Calculated properties

crystal	system	theory	remark	Bader charge on the attacked Sn atom [e]	Bader charge q(O) of the leaving atom [e]	net Bader charge on the reacting molecule's N [e]	Bader charge q(H) of the transferred atom [e]
non-crystalline ZnSnO3	reaction Sn-O + NH3 → Sn-NH2 + H-O of one molecule with one Sn-O bond, at a 2.03 Å Sn–O bond taken as representative, attacked Sn coordinated to 6 O, leaving O to 1 Zn and 2 Sn at angles of 106° and 128° to the bond, FS	r2SCAN+rVV10	a learned potential made the glass; other bonds change too	2.49	-1.33	-1.38	0.64